Computed values

| compound | space group | functional | states at the Fermi level [per eV per atom] |
|---|---|---|---|
| RhRu6V5 | Immm | r2SCAN | 0.81 |
| Mg3Ag2Ga4 | C2/m | r2SCAN | 0.27 |
| Ir3CoZr2Si4 | P-4m2 | r2SCAN | 0.44 |
| ordered ZrTiGe0.5Si0.5 | P4mm | r2SCAN | 0.56 |
| InBa3 | P6_3/mmc | r2SCAN | 0.43 |
| NiTa2P | P2_1/m | r2SCAN | 0.43 |
| RhCoCaSi2 | I-4m2 | r2SCAN | 0.31 |
| Al8Hf3Sc | R3m | r2SCAN | 0.37 |